Simulation summary

Within RPBE//r2SCAN+rVV10, the reaction Zr* + 4 F* + 4 HBr(g) → Zr vacancy + ZrBr4(g) + 4 HF(g) at a top Zr atom (originally bonded to 6 F) on ZrF4 (β polymorph), (100) surface (1.54 nm² supercell) (remark: r2SCAN+rVV10 missed its lab check on which materials etch) is found to have an overall reaction energy per atom removed of 1.58 eV. Within rev-vdW-DF2, C2H5(ads) on Co(0001) (supercell area of 0.85 nm²) is found to have a work function (1.2 per nm²) of 4.42 eV, a mean Bader charge per adsorbate (1.2 per nm²) of -0.31 e, a work function (2.4 per nm²) of 4.16 eV, a mean Bader charge per adsorbate (2.4 per nm²) of -0.35 e, a work function (3.5 per nm²) of 3.85 eV and a mean Bader charge per adsorbate (3.5 per nm²) of -0.36 e. A top Al atom (originally bonded to 5 F) carrying 3 hfac (the surface has 3 F fewer) on amorphous AlF3 (1.39 nm² cell) was studied in r2SCAN+rVV10 (remark: a state may be metastable; crowded by its periodic images; one site of one small amorphous model), where its Bader charge of the Al atom equals 2.63 e, its total Bader charge of the ligands equals -2.59 e, its outward displacement of the Al atom equals 1.62 Å, its length of the Al atom's shortest bond to the surface equals 1.73 Å and its number of the Al atom's remaining bonds to the surface equals 1. KNi2In9 (space group No. 191) (r2SCAN-relaxed structure) was studied in r2SCAN + SOC + Boltzmann transport with a constant mean free path (remark: the same calculation in r2SCAN missed its lab check), where its apparent carrier density from the size of the mean Hall coefficient at 295 K equals 10.8 ×10²² cm⁻³ and its Hall mobility at 295 K per nm of mean free path equals 0.249 cm²/(V s).